First-principles data

Pt$_{4}$S$_{2}$Se$_{3}$Te$_{3}$ (Pm), neutral point defect Se$_{Te}$ (site 3 of 3), 24-atom simulation cell
functional: LDA
density of states within about 0.4 eV of the Fermi level: 0.303 states/eV per atom

Ga$_{6}$NiCa (P4/mmm)
functional: r²SCAN
lattice constant a: 4.189 Å
lattice constant c: 8.027 Å

Ti5Ru6Al (Immm), (001) surface, 12.9 Å film
functional: HSE06
calculated band gap: 0.00 eV

Ga$_{4}$ZnMg$_{5}$(110) slab (P4/mmm), 9.3 Å slab
functional: HISS
remark: doubtful: the cells may differ in a second way, such as a distortion that only some of them made, so their differences needn't come from the stated change
work function: 3.92 eV

In$_{3}$Au$_{4}$MgSr$_{2}$ (C222), point defect Pt$_{Au}$ (site 1 of 3), sublattice concentration 1/12
functional: PBEsol
substitution energy: -0.27 eV

Bi$_{3}$IrO$_{7}$ (Cmcm), point defect N$_{O}$ (site 2 of 4), sublattice concentration 1/28
functional: r²SCAN
substitution energy: 2.07 eV

CdCsN$_{3}$O$_{6}$ (R3), neutral point defect N$_{i}$, 33-atom simulation cell
functional: GW (G0W0 from r2SCAN)
calculated gap between filled and empty levels: 2.750 eV

SrPt2GaAl (I-4m2), (100) surface, 8.4 Å film
functional: r²SCAN
calculated band gap: 0.00 eV